Computed values

HSE06@PBE gives Ga₂PSb [P4̄m2] (P4̄m2-type order, 17% pairs of dissimilar atoms) a theoretical smallest direct gap of 0.750 eV.
r²SCAN gives Zn2SeTe [P3m1] (-1.5% biaxial strain in the (11-20) plane) an energy relative to the unstrained cell of 4.388 meV/atom and a mean in-plane stress, positive in tension of -1.621 GPa.
MACE-MPA-0 (machine-learned potential) predicts that a 2D sheet of Zr₂VWSe₈ (strained +1.2% along both in-plane axes) (remark: not the ground state) has an energy relative to the unstrained cell of 2.397 meV/atom and a mean in-plane stress, positive in tension of 0.833 N/m.
GGA-PBEsol predicts that WSeO₆ [P4/mmm] has a volume of 13.1 Å³ per atom.
PET-OMat-S+D3(BJ) (machine-learned potential) gives hexagonal perovskite rubidium nickel chloride (+2% uniaxial deformation along [0001]) an energy relative to the unstrained cell of 1.618 meV/atom and a uniaxial stress, positive in tension of 1.072 GPa.
GGA-PBEsol gives V₂Se₅ [I4/mmm] (at 6 GPa) a volume of 22.9 Å³ per atom.
GGA-PBE gives AgCuGeS₃ [Cm] a density of 4.502 g/cm³, a mean distance to the nearest neighbour of 2.314 Å, a lattice constant a of 12.84 Å, a lattice constant b of 3.865 Å, a lattice constant c of 5.616 Å and a β of the conventional cell of 115.8 °.
GGA-PBE gives AgTe [Fm-3m] an energy of formation of -0.01 eV per atom.